Q: What does r²SCAN give for a neutral Ba vacancy in Ba2TaO4 (space group I4/mmm) (35-atom cell, from the pure elements) (remark: doubtful: it includes the strain energy of another functional's geometry)?
A: The defect formation energy is 0.53 eV.

Q: What does PET-OMat-S (machine-learned potential) give for a neutral calcium vacancy (V_Ca) in BaCaCuBiO5 (space group P4mm) (36-atom cell, chemical potentials of the pure elements)?
A: The defect formation energy is 7.03 eV.

Q: What does HSE give for a neutral tin-on-titanium antisite defect (Sn_Ti) (site 2 of 2) in Ti4SnSiN2 (space group P-6m2) (32-atom cell, chemical potentials of the pure elements) (remark: doubtful: it includes the strain energy of another functional's geometry)?
A: The defect formation energy is 5.64 eV.

Q: What does r²SCAN give for a neutral zinc vacancy (V_Zn) (site 3 of 3) in Cd3HgZn3S7 (space group R3m) (42-atom cell, chemical potentials of the pure elements)?
A: The defect formation energy is 4.48 eV.

Q: What does r²SCAN give for a neutral titanium-on-hafnium antisite defect (Ti_Hf) (site 1 of 3) in Hf3Ti5Si8 (space group Pm) (32-atom cell, chemical potentials of the pure elements)?
A: The defect formation energy is 0.12 eV.

Q: What does SevenNet-0 (machine-learned potential) give for a neutral Cl vacancy (site 1 of 2) in KNa2YCl6 (space group R3) (30-atom cell, from the pure elements)?
A: The defect formation energy is 3.06 eV.

Task: estimate the GGA-PBEsol result for a neutral palladium vacancy (V_Pd) in TiPdNiGa (space group F-43m) (32-atom cell, chemical potentials of the pure elements).
Answer: defect formation energy 1.16 eV

Task: estimate the HSE result for a neutral Bi-on-Pd antisite in SrPd4Bi2 (space group I4/mcm) (28-atom cell, from the pure elements) (remark: doubtful: it includes the strain energy of another functional's geometry).
Answer: defect formation energy 1.26 eV

Q: What does DFT-LDA give for a neutral Hf vacancy (16-fold site) in Hf2RuSi2 (space group C2/m) (30-atom cell, from the pure elements) (remark: doubtful: it includes the strain energy of another functional's geometry)?
A: The defect formation energy is 4.10 eV.

Q: What does HSE06+D3(BJ) give for a neutral platinum vacancy (V_Pt) in HfPtS4 (space group P-3m1) (24-atom cell, chemical potentials of the pure elements) (remark: doubtful: it includes the strain energy of another functional's geometry)?
A: The defect formation energy is 4.28 eV.

Task: estimate the r2SCAN+D3(BJ) result for a neutral Se-on-Te antisite (site 3 of 5) in Sb4SeTe5 (space group Cm) (30-atom cell, from the pure elements).
Answer: defect formation energy -0.24 eV

Q: What does GGA-PBEsol give for a neutral native tungsten interstitial (W_i) in W4C3 (space group R-3m) (C-rich limit, 28-atom supercell)?
A: The defect formation energy is 10.33 eV.

Task: estimate the PET-OMat-S (machine-learned potential) result for a neutral tellurium vacancy (V_Te) (site 3 of 6) in Mg3HgZn2Te6 (space group P3m1) (36-atom cell, chemical potentials of the pure elements).
Answer: defect formation energy 3.31 eV

Q: What does PET-OMat-S (machine-learned potential) give for a neutral platinum vacancy (V_Pt) in SrPtAuIn (space group R3m) (32-atom cell, chemical potentials of the pure elements)?
A: The defect formation energy is 0.92 eV.

Q: What does HSE give for a neutral niobium vacancy (V_Nb) (site 5 of 5) in TaNb14Rh (space group P4/mmm) (32-atom cell, chemical potentials of the pure elements) (remark: doubtful: it includes the strain energy of another functional's geometry)?
A: The defect formation energy is 3.24 eV.

Task: estimate the MACE-MPA-0 (machine-learned potential) result for a neutral platinum-on-copper antisite defect (Pt_Cu) in Pt2CuAl6 (space group Immm) (36-atom cell, chemical potentials of the pure elements).
Answer: defect formation energy -2.11 eV

Q: What does HSE give for a neutral titanium vacancy (V_Ti) (site 3 of 3) in W3Ti5Si8 (space group Pmm2) (32-atom cell, chemical potentials of the pure elements) (remark: doubtful: it includes the strain energy of another functional's geometry)?
A: The defect formation energy is 2.83 eV.

Q: What does r2SCAN+rVV10 give for a neutral platinum vacancy (V_Pt) (site 4 of 5) in MoFePt14 (space group P4/mmm) (32-atom cell, chemical potentials of the pure elements) (remark: doubtful: it includes the strain energy of another functional's geometry)?
A: The defect formation energy is 1.46 eV.

Q: What does GGA-PBEsol give for a neutral scandium vacancy (V_Sc) (site 2 of 5) in Sc5Te2 (space group Cmcm) (Sc-rich limit, 28-atom supercell) (remark: doubtful: it relaxed to a cell whose proportions differ from the given one's by over 8%)?
A: The defect formation energy is 0.67 eV.

Task: estimate the GGA-PBEsol result for a neutral Al vacancy (next to 6 Al, 2 Cu and 4 Ta) in Ta2CuAl5 (space group P4/mmm) (32-atom cell, from the pure elements).
Answer: defect formation energy 2.98 eV

Q: What does r²SCAN give for a neutral Co-on-Ni antisite in CuCoNiS4 (space group Imma) (28-atom cell, from the pure elements)?
A: The defect formation energy is -0.30 eV.

Task: estimate the TM result for a neutral Hf interstitial in Hf2Zr2SSe7 (space group P3m1) (48-atom cell, from the pure elements) (remark: doubtful: it includes the strain energy of another functional's geometry).
Answer: defect formation energy -0.94 eV

Q: What does HSE give for a neutral carbon vacancy (V_C) (next to 4 Al and 2 Hf) in HfAlC2 (space group P4/mmm) (32-atom cell, chemical potentials of the pure elements) (remark: doubtful: it includes the strain energy of another functional's geometry)?
A: The defect formation energy is -4.33 eV.

Q: What does MACE-MPA-0 (machine-learned potential) give for a neutral Ir vacancy (site 2 of 2) in Ti6Ir7Al16 (space group Fm-3m) (29-atom cell, from the pure elements)?
A: The defect formation energy is 3.42 eV.

Task: estimate the r²SCAN result for a neutral tin vacancy (V_Sn) in RhSn4 (space group C2/m) (Rh-rich limit, 30-atom supercell) (remark: doubtful: the cell, or its vacuum, may be too small for this result).
Answer: defect formation energy 0.72 eV

Q: What does PET-OMat-S (machine-learned potential) give for a neutral iron vacancy (V_Fe) in Fe2Ni7 (space group P-31m) (Ni-rich limit, 27-atom supercell)?
A: The defect formation energy is 1.25 eV.

Task: estimate the SOGGA result for a neutral thallium-on-tellurium antisite defect (Tl_Te) (site 2 of 2) in Tl2Cu2GeTe4 (space group Fmm2) (36-atom cell, chemical potentials of the pure elements) (remark: doubtful: it includes the strain energy of another functional's geometry).
Answer: defect formation energy 0.96 eV

Task: estimate the r2SCAN+rVV10 result for a neutral gallium vacancy (V_Ga) (site 3 of 3) in Ni4AuGa3 (space group P4/mmm) (32-atom cell, chemical potentials of the pure elements) (remark: doubtful: it includes the strain energy of another functional's geometry).
Answer: defect formation energy 1.71 eV

Task: estimate the r²SCAN result for a neutral N vacancy (next to 4 In) in In4GaN5 (space group Imm2) (30-atom cell, from the pure elements).
Answer: defect formation energy 1.75 eV

Q: What does BEEF-vdW give for a neutral C vacancy in Ti3CAsN (space group P-3m1) (48-atom cell, from the pure elements) (remark: doubtful: it includes the strain energy of another functional's geometry)?
A: The defect formation energy is 2.22 eV.

Q: What does PET-MAD-S 1.6 (machine-learned potential) give for a neutral gallium vacancy (V_Ga) (site 1 of 3) in In3Ga3Al2Sb8 (space group Cm) (48-atom cell, chemical potentials of the pure elements)?
A: The defect formation energy is 2.22 eV.

Task: estimate the MACE-MPA-0 (machine-learned potential) result for a neutral Zr vacancy (site 1 of 2) in Zr2MoN3 (space group C2/m) (36-atom cell, from the pure elements).
Answer: defect formation energy 2.97 eV